Computed values

F_i (q = 0) in Ge5Si2C (Pm, no. 6) (32-atom cell, from the pure elements) was studied in PBEsol, where its formation energy E_f equals -2.0 eV.
V_Ni (q = 0) in Ca2NiC2 (P-3m1, no. 164) (30-atom cell, from the pure elements) was studied in PET-OMat-S (machine-learned potential), where its formation energy E_f equals 1.8 eV.